| Compound | System | Functional | Remark | Result |
|---|---|---|---|---|
| elementary step Ir(CH₂CHCH₂)* + O* → Ir(CH₂CCH₂)* + OH* on Ir(111) | - | harmonic transition-state theory on RPBE//rev-vdW-DF2 | - | log₁₀(k_1/s⁻¹), forward step, per site with θ = 1 for each adsorbed reactant, T = 200 °C -10.0; log₁₀(k_1/s⁻¹), forward step, per site with θ = 1 for each adsorbed reactant, T = 300 °C -6.1; log₁₀(k_1/s⁻¹), forward step, per site with θ = 1 for each adsorbed reactant, T = 400 °C -3.3; log10 of the reverse rate constant in s⁻¹ at 300 °C, per site at unit coverages 3.3 |
| gaseous ZrBr | name: zirconium monobromide | ωB97M-V//ωB97X-D3(BJ) | a ground state's spin is unsure | ionization energy without geometry relaxation 6.59 eV |
| cleavage of the Si–O bond by aqueous HF₂⁻ in the Si(OSiH₃)₂Cl-OSiH₃ cluster model of SiO₂ | 3 further explicit waters, etchant at 1 mol/L, associative path | r2SCAN-D4/SMD//B3LYP-D4 | this method missed its lab check; the change with temperature is unreliable | common logarithm of the transition-state theory (TST) rate per bond per second in 1 molar etchant at 80 °C 4.4 |
| neutral Be atom interacting with a neutral Ir atom in vacuum | lowest electronic state found, positive if the Ir end is positive | scalar-relativistic r2SCAN | - | electric dipole moment at an internuclear distance of 0.15 Å -0.60 D; electric dipole moment at an internuclear distance of 0.2 Å -0.71 D; electric dipole moment at an internuclear distance of 0.25 Å -0.90 D; electric dipole moment at an internuclear distance of 0.3 Å -1.12 D; electric dipole moment at an internuclear distance of 0.35 Å -1.25 D; electric dipole moment at an internuclear distance of 0.4 Å -1.22 D |
| β-ZrF₄ (100) surface | reaction Zr* + 4 F* + 3 CH4(g) → Zr vacancy + ZrF(CH3)3(g) + 3 HF(g) at a top Zr atom (originally bonded to 6 F), 1.54 nm² cell | RPBE//r2SCAN+rVV10 | r2SCAN+rVV10 missed its lab check on which materials etch | overall ΔE per removed atom 7.90 eV |
| attack of water on silicon (modeled by the SiH(SiH₃)₂-H cluster), aided by HF(aq), with rupture of the Si–H bond | 3 further explicit waters, etchant at 1 mol/L, associative path | r2SCAN-D4/SMD//B3LYP-D4 | this method missed its lab check; the change with temperature is unreliable | common logarithm of the transition-state theory (TST) rate per bond per second in 1 molar etchant at 80 °C -7.4 |
| reaction C2H6* → 2 CH3* on Si-terminated ZrSi2(021) (axes c < a < b) | - | optB88-vdW//rev-vdW-DF2 | not checked against measurements | ΔE_rxn (species adsorbed separately) -1.15 eV |
| neutral I atom interacting with a neutral Au atom in vacuum | lowest electronic state found, relative to the separate atoms | scalar-relativistic MP2 | not checked against measurements | two-body interaction energy at 0.45 Å separation 6234.4 eV; two-body interaction energy at 0.5 Å separation 4519.4 eV; two-body interaction energy at 0.6 Å separation 2541.1 eV; two-body interaction energy at 0.7 Å separation 1473.4 eV; two-body interaction energy at 0.8 Å separation 886.7 eV; two-body interaction energy at 0.9 Å separation 555.3 eV |
| pristine Cu(111) | reaction [C2H3O2]* + Hf(NMe2)4 → NMe2* + [C2H3O2]Hf(NMe2)3* (Hf(NMe2)4 = tetrakis(dimethylamido)hafnium) at a full inhibitor layer of acetic acid (bound by AcOH → C2H3O2* + ½ H2; 6.7 per nm²), less one molecule per cell,, 1.48 nm² cell | r2SCAN+rVV10 | - | transition-state Bader charge of the reacting Cu atom 0.24 e; transition-state Bader charge of the reacting O atom -1.30 e; transition-state Bader charge of the reacting Hf atom 2.57 e; transition-state Bader charge of the reacting N atom -1.06 e |
| 4H-SiC(112̄0)/SiO₂ interface structure | O atom (bonded to 2 Si at 1.61 to 1.62 Å with an angle of 130°; 4.1 Å into the amorphous SiO2 from the interface) in a stack | HSE06 ΔSCF | atoms' shifts narrowly missed their lab check; one small model of the interface | ΔBE(O 1s) vs. the amorphous SiO₂ interior mean -0.15 eV |
| fluorinated β-Ga2O3(010), with 11.6 F per nm² | ligand transfer F* + SnCl4 → Cl* + SnFCl3, which hands Cl to a top Ga atom (originally bonded to 3 F and 2 O), 1.37 nm² cell | r2SCAN+rVV10 | the surface is metastable, as it has a lower form | Cl-Ga separation at the saddle point (bond formed in the reaction) 2.23 Å; Sn-F separation at the saddle point (bond formed in the reaction) 2.02 Å; r(Sn-Cl) at the TS, bond broken 2.97 Å; r‡(F-Ga), shorter of two cleaved bonds 1.94 Å; F-Ga interatomic distance at the saddle point, longer of two bonds the reaction breaks 4.50 Å; minimum possible magnitude of the TS imaginary frequency 39 1/cm |
| hydroxylated bixbyite Y₂O₃(111) slab with 3.1 OH_br per nm² plus 3.1 adsorbed HF per nm² | reaction HF(g) → HF(surface, split or whole), 1.94 nm² cell | RPBE//r2SCAN+rVV10 | not checked against measurements; a rebuilt layer, which a real surface needn't reach | average ΔE of reaction over the coverage range from zero to the present coverage -1.57 eV; mean energy change of the reaction on going from 2.1 nm⁻² to this coverage -1.49 eV |
| gaseous ZnMe(CH2tBu) | name: methyl(neopentyl)zinc | B2GP-PLYP-D3(BJ)//ωB97X-D3(BJ) | not checked against measurements | adiabatic ionization energy 8.25 eV |
| gas-phase reaction TiCp(OMe)3 + SiH4 → TiCpH(OMe)2 + SiH3(OMe) | - | transition-state theory on CCSD(T)//PBE0-D3(BJ) | not checked against measurements | log10(k_obs/s⁻¹) under pseudo-first-order conditions, 100 Pa co-reactant, 200 °C -3.9; log10(k_obs/s⁻¹) under pseudo-first-order conditions, 100 Pa co-reactant, 300 °C -3.0; log10(k_obs/s⁻¹) under pseudo-first-order conditions, 100 Pa co-reactant, 400 °C -2.3 |
| gaseous IrMeCl2 | name: dichloro(methyl)iridium | r2SCAN-D4//ωB97X-D3(BJ) | the singlet is spin-contaminated, so the true gap is probably about twice this | S–T gap E_singlet − E_triplet (without ZPVE) 0.28 eV |
| wurtzite GaN co-doped with Mg (12.5% of cation sites) and Ge (12.5% of cation sites) | stress-free, one quasi-random Ga36Mg6Ge6N48 cell | PBEsol | not checked against measurements | static k value perpendicular to the c-axis at fixed strain 10.31; static dielectric constant parallel to c at constant strain, ε_∥^S 11.41 |
| clean (1̄11) face of HfO₂ in the monoclinic phase | Xe atom (bonded to Hf of the surface) of reacted XeF2 (split into Xe (on Hf) and 2 × F (on Hf)), coverage 0.76 per nm² | HSE06 ΔSCF on r2SCAN+rVV10 geometries | not checked against measurements; other products may be lower | XPS chemical shift of Xe 3d5/2 vs. Xe bonded to 2 F in XeF₂(g) -4.04 eV |
| amorphous Al₂O₃ surface with an OH density of 7.2 nm⁻² | reaction O-H* + MoCl5 → O-MoCl4* + HCl at a full inhibitor layer of methanethiol (bound by MeSH + OH* → CH3S* + H2O; 4.5 per nm²), 1.11 nm² cell, gas at 10 Pa | transition-state theory on r2SCAN+rVV10 | not checked against measurements; one patch of a glass that a learned potential made; the slab has a lower form; with estimated vibrations | log10 of the attempt frequency for reaction from the adsorbed state in s⁻¹ at 400 °C 13.2; decadic logarithm of the rate coefficient in s⁻¹ for reaction out of the adsorbed state at 400 °C -2.8 |
| gas-phase dissociation WCl5(PMe3) → WCl5 + PMe3 | - | B2GP-PLYP-D3(BJ)//ωB97X-D3(BJ) | not checked against measurements | ΔE_diss(0 K) 1.74 eV |
| Si(111) with a monolayer of H (one on each outermost Si atom) | etch step (*Si)3Si(NH2) + HF(g) → (*Si)2SiF(NH2) + *SiH (HF breaking the Si-Si back bond), 1.15 nm² cell | HSE06-D3(BJ)//r2SCAN+rVV10 with a ωB97M-V cluster correction | r2SCAN+rVV10 missed its lab check on barriers | activation energy from the adsorbed state 2.14 eV; relative TS energy (separated reactants = 0) 1.68 eV; ΔE‡_rev 2.12 eV |
| substitutional S on the Ru sublattice at the Σ9 (221)/[11̄0] STGB in CsCl-type RuAl | one solute atom per 0.80 nm² | RPBE | not checked against measurements | Δ(2γ_int) per solute atom in the Rice-Wang model, solute at its most stable site on either fracture surface (negative = embrittling) -2.71 eV |
| low-cristobalite SiO₂(101) (single-silanol coverage: 4.9 nm⁻²) | band of the O-H stretch of weakly hydrogen-bonded OH bonded to Si (one mode per cell) at the reacting site after the step O-HfCl3* + H2S → O-HfCl2(SH)* + HCl (earlier: HfCl4 binds at O-H and loses Cl as HCl), 1.6 nm² cell | PBEsol | not checked against measurements; the product may have lower forms; rough, from few k-points | absolute IR intensity A per cell (E ∥ surface, both directions summed) 1500 km/mol |
| Pca21-phase HfO₂ with tin on 3.12% of its cation sites and charge-uncompensated vacancies on 3.12% of its O sites | stress-free, one quasi-random Hf31SnO62 cell, uniform polarization reversal with the polar and spacer layers swapping roles | r2SCAN | not checked against measurements; another path to the same state is lower | ferroelectric switching barrier 62.5 meV per formula unit |
| TiCpNCl2 adsorbed on N/Ti-terminated TiN(100) | - | rev-vdW-DF2 | this method missed its lab check | formation energy relative to Ti(s), CH₄(g), HCl(g), NH₃(g) and H₂(g) 0.36 eV |